DFT results

## Ba2MnTe3 (Pnma), (001) surface
r2SCAN+rVV10 results
surface energy: 0.49 J/m2

## Cu2LaNi3(20-21) surface (P6/mmm, #191), spin-restricted
GGA-PBEsol results
surface energy: 1.80 J/m2

## RuSb(001) surface (Pnma, #62)
r2SCAN+rVV10 results
surface energy: 1.78 J/m2

## filled Re3B-type NPV3(130) surface
r²SCAN results
surface energy: 1.23 J/m2

## Ga14O33Sr12(130) surface (I-4, #82)
r²SCAN results
surface energy: 0.88 J/m2

## B19 MoRh(001) surface
r²SCAN results
surface energy: 2.33 J/m2

## CLa2(0001) surface (R-3m, #166)
r2SCAN+rVV10 results
surface energy: 0.59 J/m2

## Au3CsSi2(011) surface (Pmmn, #59)
r²SCAN results
surface energy: 0.54 J/m2

## Zr4Zn3 (P6/mmm), (11-22) surface
r²SCAN results
surface energy: 1.79 J/m2

## Bi3PbS6(130) surface (Cmc21, #36)
r2SCAN+rVV10 results
surface energy: 0.39 J/m2

## face-centered cubic lithium(100) surface
r²SCAN results
surface energy: 0.48 J/m2

## Bi16CO40S7(-111) surface (P1, #1)
r²SCAN results
surface energy: 0.48 J/m2

## GeSi2V5(103) surface (I4/mcm, #140)
GGA-PBEsol results
surface energy: 2.76 J/m2

## Ir3Mg2Ti(110) surface (Cmmm, #65)
r²SCAN results
surface energy: 2.38 J/m2

## CTh2(0001) surface (R-3m, #166)
vdW-DF3-opt2 results
surface energy: 0.85 J/m2

## Hf2In(101) surface (I4/mcm, #140)
r2SCAN+rVV10 results
surface energy: 1.76 J/m2

## Al2PdSr2(100) surface (Immm, #71)
r²SCAN results
surface energy: 0.54 J/m2

## Ni7B3 (P63mc), (21-31) surface, no spin
r²SCAN results
surface energy: 2.48 J/m2

## BiHg8(101) surface (I4/mmm, #139)
r²SCAN results
remark: perhaps lowered by a distortion
surface energy: 0.13 J/m2

## AgAlO2 (silver aluminate) (P63/mmc, #194), (10-10) surface
r2SCAN+U+rVV10 results
surface energy: 1.27 J/m2

## CdGaSm(21-31) surface (P-62m, #189)
r²SCAN results
surface energy: 1.22 J/m2

## Cu4Ge4Nd3(001) surface (Immm, #71)
GGA-PBEsol results
surface energy: 1.48 J/m2

## V6AuAl (Pm-3), (201) surface
r²SCAN results
surface energy: 2.41 J/m2

## F5RbSb(011) surface (P1, #1)
r2SCAN+rVV10 results
surface energy: 0.19 J/m2

## Ge3La5N(10-12) surface (P63/mcm, #193)
r2SCAN+rVV10 results
surface energy: 1.04 J/m2

## pavonite (AgBi3S5), (11-1) surface
r²SCAN results
surface energy: 0.34 J/m2

## FeIrO4(100) surface (I41md, #109)
r²SCAN results
surface energy: 1.20 J/m2

## Zn16Si16Sb31P (C2), (31-1) surface
r²SCAN results
remark: may be polar
surface energy: 0.70 J/m2

## BeAl2O4 (Pnma), (121) surface
r2SCAN+rVV10 results
surface energy: 2.25 J/m2

## BeO3Zn2(310) surface (Cmc21, #36)
r2SCAN+rVV10 results
surface energy: 1.43 J/m2

## LaNi4Si(110) surface (Cmmm, #65), spin-restricted
r²SCAN results
surface energy: 1.65 J/m2

## LaB6 (Pm-3m), (111) surface
r²SCAN results
surface energy: 1.63 J/m2